First-principles data

Task: estimate the r2SCAN+rVV10 result for one Ag atom on free-standing monolayer h-BN with a six-atom hole (one ring) (initial adsorption site, periodic layer of 66 atoms per supercell).
Answer: highest occupied eigenvalue aligned to the electrostatic vacuum potential on the atom's side -3.72 eV and LUMO energy referenced to vacuum at the atom-bearing face -3.01 eV

Task: estimate the r2SCAN+rVV10 result for one Au atom on free-standing intact monolayer h-BN under 4% biaxial tension (initial adsorption site, periodic layer of 72 atoms per supercell).
Answer: highest occupied eigenvalue aligned to the electrostatic vacuum potential on the atom's side -5.28 eV and LUMO energy referenced to vacuum at the atom-bearing face -3.82 eV

Q: What does r2SCAN+rVV10 give for one Fe atom on free-standing monolayer 1H-WSe2 with two neighbouring Se vacancies in the upper face (where it lands from above, in a periodic sheet of 79 atoms)?
A: The highest occupied eigenvalue aligned to the electrostatic vacuum potential on the atom's side is -4.63 eV and the LUMO energy referenced to vacuum at the atom-bearing face is -4.06 eV.

Task: estimate the r2SCAN+rVV10 result for Pt adatom on a free-standing 1H-WSe2 monolayer with two neighbouring V_Se2 column vacancies, top and bottom Se missing in each (initial adsorption site, periodic layer of 77 atoms per supercell).
Answer: highest occupied eigenvalue aligned to the electrostatic vacuum potential on the atom's side -5.22 eV and LUMO energy referenced to vacuum at the atom-bearing face -4.46 eV

Task: estimate the r2SCAN+rVV10 result for single copper adatom on suspended monolayer MoTe2 (1H polytype) without defects (initial adsorption site, periodic layer of 63 atoms per supercell).
Answer: highest occupied eigenvalue aligned to the electrostatic vacuum potential on the atom's side -4.10 eV and LUMO energy referenced to vacuum at the atom-bearing face -3.83 eV

Q: What does HSE06+rVV10 on r2SCAN+rVV10 geometries give for one iridium atom on an unsupported, defect-free monolayer of 1T-HfS2 (initial adsorption site, periodic layer of 48 atoms per supercell)?
A: The highest occupied eigenvalue aligned to the electrostatic vacuum potential on the atom's side is -6.19 eV and the LUMO energy referenced to vacuum at the atom-bearing face is -5.13 eV.

Task: estimate the HSE06+rVV10 on r2SCAN+rVV10 geometries result for 1T-ZrS2 monolayer, free-standing, with one top-side S point vacancy and one Pd atom (adatom arriving from the upper side, at its relaxed position, 47-atom periodic layer).
Answer: highest occupied eigenvalue aligned to the electrostatic vacuum potential on the atom's side -6.56 eV and LUMO energy referenced to vacuum at the atom-bearing face -4.96 eV

Q: What does HSE06+rVV10 on r2SCAN+rVV10 geometries give for single In atom on unsupported 1H-phase MoS2 monolayer with a pore left by removing one Mo and its full shell of six S (initial adsorption site, periodic layer of 74 atoms per supercell)?
A: The highest occupied eigenvalue aligned to the electrostatic vacuum potential on the atom's side is -6.19 eV and the LUMO energy referenced to vacuum at the atom-bearing face is -5.34 eV.

Q: What does r2SCAN+rVV10 give for Co (single atom) / free-standing pristine 1L GaSe (initial adsorption site, periodic layer of 64 atoms per supercell)?
A: The highest occupied eigenvalue aligned to the electrostatic vacuum potential on the atom's side is -5.17 eV and the LUMO energy referenced to vacuum at the atom-bearing face is -3.87 eV.

Q: What does HSE06+rVV10 on r2SCAN+rVV10 geometries give for 1T-PtS2 monolayer, free-standing, with one top-side S point vacancy and one Ga atom (adatom arriving from the upper side, at its relaxed position, 47-atom periodic layer)?
A: The highest occupied eigenvalue aligned to the electrostatic vacuum potential on the atom's side is -6.06 eV and the LUMO energy referenced to vacuum at the atom-bearing face is -4.90 eV.

Task: estimate the r2SCAN+rVV10 result for one Fe atom on free-standing monolayer 1H-MoS2 with Nb in place of one Mo (where it lands, in a periodic sheet of 81 atoms).
Answer: highest occupied eigenvalue aligned to the electrostatic vacuum potential on the atom's side -5.18 eV and LUMO energy referenced to vacuum at the atom-bearing face -4.08 eV

Task: estimate the r2SCAN+rVV10 result for Ca adatom on a free-standing 1H-MoS2 monolayer with two neighbouring V_S2 column vacancies, top and bottom S missing in each (initial adsorption site, periodic layer of 77 atoms per supercell).
Answer: highest occupied eigenvalue aligned to the electrostatic vacuum potential on the atom's side -4.92 eV and LUMO energy referenced to vacuum at the atom-bearing face -4.25 eV

Task: estimate the r2SCAN+rVV10 result for 1T-PtSe2 monolayer, free-standing, with one top-side Se point vacancy and one Re atom (adatom arriving from the upper side, at its relaxed position, 47-atom periodic layer).
Answer: highest occupied eigenvalue aligned to the electrostatic vacuum potential on the atom's side -5.79 eV and LUMO energy referenced to vacuum at the atom-bearing face -4.23 eV

Task: estimate the r2SCAN+rVV10 result for Ti adatom on a free-standing 1H-WS2 monolayer with two neighbouring V_S2 column vacancies, top and bottom S missing in each (initial adsorption site, periodic layer of 77 atoms per supercell).
Answer: highest occupied eigenvalue aligned to the electrostatic vacuum potential on the atom's side -5.33 eV and LUMO energy referenced to vacuum at the atom-bearing face -4.40 eV

Task: estimate the r2SCAN+rVV10 result for one Ir atom on free-standing monolayer 1T-ZrS2 with two S vacancies, one in each face and as close as they can be (where it lands, in a periodic sheet of 46 atoms) (remark: the spin state depends on the k-mesh).
Answer: highest occupied eigenvalue aligned to the electrostatic vacuum potential on the atom's side -5.19 eV and LUMO energy referenced to vacuum at the atom-bearing face -5.02 eV

Q: What does r2SCAN+rVV10 give for lone Sn atom on a free-standing 1H-MoS2 sheet, one layer thick, with Nb substituting for one Mo (initial adsorption site, periodic layer of 81 atoms per supercell)?
A: The highest occupied eigenvalue aligned to the electrostatic vacuum potential on the atom's side is -4.78 eV and the LUMO energy referenced to vacuum at the atom-bearing face is -4.02 eV.

Task: estimate the HSE06+rVV10 on r2SCAN+rVV10 geometries result for Sr adatom on freestanding h-BN monolayer with a one-ring, six-atom pore, 6 rim atoms each bonded to one H (initial adsorption site, periodic layer of 72 atoms per supercell).
Answer: highest occupied eigenvalue aligned to the electrostatic vacuum potential on the atom's side -3.45 eV and LUMO energy referenced to vacuum at the atom-bearing face -1.79 eV

Q: What does HSE06+rVV10 on r2SCAN+rVV10 geometries give for one Na atom on suspended single-layer h-BN with a double vacancy (initial adsorption site, periodic layer of 70 atoms per supercell)?
A: The highest occupied eigenvalue aligned to the electrostatic vacuum potential on the atom's side is -5.58 eV and the LUMO energy referenced to vacuum at the atom-bearing face is -3.01 eV.

Q: What does HSE06+rVV10 on r2SCAN+rVV10 geometries give for single Pt atom on unsupported 1H-phase MoS2 monolayer with a pore left by removing one Mo and its full shell of six S (initial adsorption site, periodic layer of 74 atoms per supercell)?
A: The highest occupied eigenvalue aligned to the electrostatic vacuum potential on the atom's side is -6.13 eV and the LUMO energy referenced to vacuum at the atom-bearing face is -5.49 eV.

Q: What does r2SCAN+rVV10 give for one Cr atom on free-standing monolayer 1H-MoSe2 with two Se vacancies, one in each face and as close as they can be (where it lands, in a periodic sheet of 79 atoms)?
A: The highest occupied eigenvalue aligned to the electrostatic vacuum potential on the atom's side is -4.89 eV and the LUMO energy referenced to vacuum at the atom-bearing face is -4.20 eV.

Q: What does r2SCAN+rVV10 give for one Fe atom on a substrate-free 1H-WS2 single layer with an isolated S vacancy in the upper atomic plane of S (adatom arriving from the upper side, at its relaxed position, 80-atom periodic layer)?
A: The highest occupied eigenvalue aligned to the electrostatic vacuum potential on the atom's side is -4.78 eV and the LUMO energy referenced to vacuum at the atom-bearing face is -4.16 eV.

Task: estimate the HSE06+rVV10 on r2SCAN+rVV10 geometries result for free-standing monolayer 1H-WS2 with two neighbouring S vacancies in the upper face (laterally periodic 79-atom layer).
Answer: highest filled level relative to the vacuum (upper face) -6.15 eV and lowest empty level relative to the vacuum (upper face) -4.44 eV

Task: estimate the r2SCAN+rVV10 result for one Pb atom on free-standing monolayer 1H-MoS2 with two S vacancies, one in each face and as close as they can be (where it lands, in a periodic sheet of 79 atoms).
Answer: highest occupied eigenvalue aligned to the electrostatic vacuum potential on the atom's side -5.25 eV and LUMO energy referenced to vacuum at the atom-bearing face -4.66 eV

Task: estimate the r2SCAN+rVV10 result for one Pd atom on free-standing monolayer 1H-MoS2 with a 21.8° tilt boundary of pentagons and heptagons, with Mo-Mo bonds (where it lands, in a periodic sheet of 120 atoms) (remark: the cell has a second, opposite boundary).
Answer: highest occupied eigenvalue aligned to the electrostatic vacuum potential on the atom's side -5.41 eV and LUMO energy referenced to vacuum at the atom-bearing face -5.25 eV